* ZrTe (P-6m2): r²SCAN+rVV10 B<sub>0</sub> 104 GPa
* Bi1 Cs4 In1 Te3 Zn1 (Pma2): HSE calculated band gap E<sub>g</sub> 1.6 eV
* ordered Hg<sub>0.375</sub>Zn<sub>0.625</sub>Se (Pm): r²SCAN B<sub>0</sub> 59 GPa
* purple plague (AuAl2) (Fm-3m), (331) surface: r²SCAN workfunction 4.5 eV
* Po4 Sr1 Te3 (Pm-3m): GGA-PBEsol ΔE<sub>f</sub> -0.4 eV atom⁻¹
* Co1 Fe4 Ni2 (R-3m): r²SCAN net magnetic moment μ 2.1 Bohr magnetons per atom
* GeSi7C8 (Pmm2): r²SCAN net magnetic moment μ 0.0 Bohr magnetons per atom
* RaBa4Nb2O9 (I4mm): r²SCAN average volume per atom 17 A^3/atom
* Al1 Cr2 Ga2 La3 O12 (I-42d): r²SCAN largest site-resolved magnetic moment 2.45 μB, saturation magnetization 0.00 T, E(lowest non-FM order) − E(FM) -1 meV per magnetic atom
* LiCaMgAlS4 (Pc): r²SCAN net magnetic moment μ 0.0 Bohr magnetons per atom
* chalcopyrite BeGeP<sub>2</sub>: ensemble Monte Carlo (on r²SCAN's valleys corrected by HSE06) relative decrease in electron velocity between the peak-velocity field and twice that field 8 %, maximum electron drift velocity 1.06 10⁷ cm/s, field strength at which the electron drift velocity rises to 90% of its maximum 44 kV/cm, Monte Carlo electron mobility along the field 590 cm² V⁻¹ s⁻¹, average electron energy at 20 kV/cm 0.057 eV, mean electron velocity over the first 50 nm of travel (E = 20 kV/cm) 0.60 10⁷ cm/s
* Cu1 Ga1 Hg1 Te4 Zn1 (I-4), temperature: 600, bands: hse06, carriers: holes, doping: 19: AMSET without the carriers' screening of phonons (r²SCAN's bands fitted to HSE06's, with spin-orbit coupling) p-type Seebeck coefficient S (10¹⁹ cm⁻³, 600 K, AMSET) 357 μV/K, p-type PF_max (AMSET, 600 K) 16.3 μW/(cm K²), peak thermoelectric power factor (PF) for holes along the most favorable axis calculated with AMSET at 600 K 16.5 μW/(cm K²), AMSET p-type PF_best/PF_worst at 600 K and the optimal doping for the best axis 1.0, p-type zT_max at 600 K for an assumed κ<sub>lat</sub> 0.63
* SnGe3O8 (Immm): r²SCAN ΔE<sub>f</sub> -1.8 eV atom⁻¹
* Zn2Ga9AlSiAs2Te11Se2 (P1): r²SCAN+rVV10 shear modulus of elasticity 20 GPa, Young's modulus 50 GPa
* CrCd3Al28Sb32 (P-43m): r²SCAN+rVV10, Reuss's bound at 300 K Reuss bulk modulus K<sub>R</sub> at room temperature (r2SCAN) 54.0 GPa
* lead metaniobate (Pbcn): GGA-PBEsol theoretical density 6.69 g/cm^3, signed distance to the hull of all other phases (positive above) 8 meV per atom [observed: PbNb2O6 (phase not stated): density = 6.6 g/cm³ (298 K)]
* ordered GaTa<sub>0.5</sub>Nb<sub>1.5</sub>O<sub>6</sub> (Cm): r²SCAN net magnetic moment μ 0.0 Bohr magnetons per atom
* Cu2 I2 Sb1 (R3m): HSE06+D3 net magnetic moment μ 0.0 Bohr magnetons per atom
* Mo3 N14 W4 Zn4 (P-6m2): r²SCAN B<sub>0</sub> 304 GPa
* Co1 Mg30 O32 Ti1 (P4/mmm): r²SCAN+U Λ<sub>50</sub> (r2SCAN+U phonon BTE, 300 K) 235.8 nm, r2SCAN+U BTE 4ph share of heat-carrying phonon scattering at room temperature 3.0 %, enhancement of lattice thermal conductivity by isotopic purification at room temperature (r2SCAN+U) 3.3 %
* Sc6IrO12 (R-3): HSE calculated band gap E<sub>g</sub> 2.1 eV
* Tl2SnTe3 (Immm): r²SCAN+rVV10 average volume per atom 32 A^3/atom
* Ba1 N3 Zr2 (P-3m1): r²SCAN imaginary part of the interband dielectric function averaged over 800–2500 nm 9.5, average 700–1350 nm optical absorption per particle volume for a small spherical nanoparticle in water 24.4 μm² per μm³, average 400–700 nm optical absorption per particle volume for a small spherical nanoparticle in water 7.8 μm² per μm³
* As8 Ga6 Si1 Zn1 (F-43m), (100) surface: r²SCAN E<sub>surf</sub> 0.9 J/m²
* ordered AuIn<sub>0.5</sub>Ga<sub>0.5</sub>Te<sub>2</sub> (I222), temperature: 300: Boltzmann equation in r²SCAN+rVV10 average lattice thermal conductivity at room temperature from the Boltzmann transport equation with r2SCAN 1.20 W/(m K), 300 K lattice thermal conductivity (LTC) in the lowest-κ direction from r2SCAN Boltzmann transport calculations 0.60 W/(m K), κ<sub>L</sub>,max/κ<sub>L</sub>,min at room temperature (r2SCAN, BTE) 2.51, ⟨Γ/ω⟩ (phonon BTE, r2SCAN, 300 K) 4.68 %, coherence fraction κ<sub>C</sub>/(κ<sub>P</sub> + κ<sub>C</sub>) at room temperature from r2SCAN BTE calculations 5.18 %
* O4 Sb1 Sc1 (Pnc2): r²SCAN r2SCAN-BTE κ<sub>l</sub> ∥ a at room temperature 17.58 W/(m K), lattice contribution to the thermal conductivity along b at room temperature (Boltzmann transport, r2SCAN meta-GGA) 19.70 W/(m K), κ<sub>L</sub>,c(300 K) from DFT (r2SCAN) + phonon BTE 18.20 W/(m K), κ-weighted median phonon MFP (r2SCAN, BTE, 300 K) 72.6 nm, lattice contribution to the thermal conductivity at room temperature (directional average, single isotope per element, r2SCAN + BTE) 18.58 W/(m K), proportion of heat-carrying phonon scattering due to four-phonon interactions in an r2SCAN BTE calculation at room temperature 2.1 %
* N1 O15 W6 (Pm): GGA-PBEsol ΔE<sub>f</sub> -2.1 eV atom⁻¹
* orthorhombic inverse perovskite Sr<sub>3</sub>SiO: r²SCAN theoretical density 3.97 g/cm^3, signed distance to the hull of all other phases (positive above) -19 meV per atom, cohesive energy (E<sub>coh</sub>) 4.07 eV atom⁻¹
* Be3 Pd2 Si1 (R-3m): r²SCAN shear modulus of elasticity 85 GPa, Young's modulus 220 GPa
* C1 Ru2 Tc2 (P6<sub>3</sub>/mmc): r²SCAN B<sub>0</sub> 342 GPa
* ordered Hf<sub>0.5</sub>Ti<sub>0.5</sub>Ta<sub>0.5</sub>Nb<sub>1.5</sub>O<sub>4</sub>N<sub>2</sub> (P2<sub>1</sub>): r²SCAN with the gap of HSE06, with independent particles k<sub>film</sub>(532 nm) 0.00, film n at 532 nm 2.85
* Ga1 Mg6 Na1 O8 (Fm-3m): r²SCANh ΔE<sub>f</sub> -2.7 eV atom⁻¹